DFT results

Compound & System & Functional & Shortest Cl–Y bond length, q = +1 [Å] & off-center distance of the Cl dopant, charge state +1 [Å] & Shortest Cl–Y bond length, q = 0 [Å] & off-center distance of the Cl dopant, charge state 0 [Å] & Shortest Cl–Y bond length, q = -1 [Å] & off-center distance of the Cl dopant, charge state -1 [Å] \\
\hline
C-type yttria & Cl$_{O}$ & DD-RSH-CAM & 2.52 & 0.35 & 2.53 & 0.36 & 2.54 & 0.35 \\